Calculated properties

PBEsol on r²SCAN geometries predicts that one impact of a neutral 25 eV Br atom on pristine Si(100) in the p(2×2) asymmetric-dimer structure (normal incidence, aimed 0.1 Å from the topmost Si atom, impact parameters 0.10 Å to top-layer Si and 1.82 Å to Si lying 1.4 Å below the top, slab temperature 0 K) (remark: not checked against measurements; not converged with the k-mesh; one trajectory, not a mean) has a lasting energy change (of the relaxed slab holding the Br and whatever left it, at rest, over the untouched slab and the free projectile) of 1.01 eV.
RPBE on r²SCAN geometries predicts that one impact of a neutral 15 eV Ar atom on initially bare W(110), after adding 14.2 F per nm² (incident along the normal, aimed at a point 0.1 Å from the middle of the widest gap between the top atoms, on a line that passes 1.92 Å from F 1.6 Å above the top and 1.74 Å from F 1.2 Å above the top, slab at 0 K) (remark: not checked against measurements; one trajectory, not a mean) has a lasting energy change (of the relaxed slab and whatever left it, at rest, over the untouched slab and the free projectile) of 0.48 eV.
PBEsol on r²SCAN geometries gives one impact of a neutral 50 eV Ar atom on aminated monoclinic HfO2(001), with 3.8 bridging NH2 and 3.8 bridging OH per nm², after adding 3.8 HF per nm² (incident along the normal, on a line that passes 0.12 Å from F 0.3 Å above the top and 1.94 Å from Hf 0.8 Å below the top, slab at 0 K) (remark: not checked against measurements; one trajectory, not a mean) a lasting energy change (of the relaxed slab and whatever left it, at rest, over the untouched slab and the free projectile) of 3.13 eV.